DFT results

TM gives IrIn6 (space group #123) (at 4 GPa) (remark: doubtful) an electronic density of states near the Fermi level (within about 0.2 eV) of 0.443 states/eV per atom.
WC gives SrPt3Al2 (space group #191) an electronic density of states near the Fermi level (within about 0.2 eV) of 0.280 states/eV per atom.
r2SCAN predicts that ordered Nb0.4Ta0.6 (space group #12) has an electronic density of states near the Fermi level (within about 0.2 eV) of 1.332 states/eV per atom.
MN15-L predicts that Pt2CdAl (space group #123) (on the lattice of Pt2CdZn) has an electronic density of states near the Fermi level (within about 0.2 eV) of 0.356 states/eV per atom and an average band velocity magnitude at E_F of 6.927 10⁵ m/s.
PBEsol predicts that SrRhSn (space group #129) (+2% uniaxial strain along [110]) has an electronic density of states near the Fermi level (within about 0.2 eV) of 0.823 states/eV per atom, an E_strain of 2.538 meV/atom and a uniaxial stress σ (positive in tension) of 1.200 GPa.
HSE06 gives PdIrGe (space group #129) an electronic density of states near the Fermi level (within about 0.2 eV) of 0.500 states/eV per atom.
BEEF-vdW gives TiReSSe3 (space group #156) an electronic density of states near the Fermi level (within about 0.2 eV) of 0.650 states/eV per atom, a spin polarization P close to the Fermi level of 61.55 % and a maximum atom-resolved spin moment of 0.740 Bohr magnetons.
r2SCAN predicts that Zr6NiGa2 (space group #189) has an electronic density of states near the Fermi level (within about 0.2 eV) of 1.094 states/eV per atom.